DFT results

crystal & space group & case & functional & mean nearest-neighbour (NN) spacing [Å] & geometric slab thickness excluding atomic radii [Å] & minimum interatomic distance [Å] \\
\hline
tetragonal V-Cr compound V5Cr3(110) surface & No. 123 & slab thickness = 6.1 Å & r2SCAN & 2.442 & 4.065 & 2.434 \\